Computed values

HgSnS3 [P21/m] was studied in HSE06+D3, where its magnetization M equals 0.00 μB/atom.
Ta3Sr2NaO9 [P-3m1] was studied in r²SCAN+rVV10, where its magnetization M equals 0.00 μB/atom.
Within r2SCAN, Ga2Zr5C3 [R-3m] is found to have a magnetization M of 0.00 μB/atom.
Within HSE06, SnK2Se3 [P-1] is found to have a magnetization M of 0.00 μB/atom.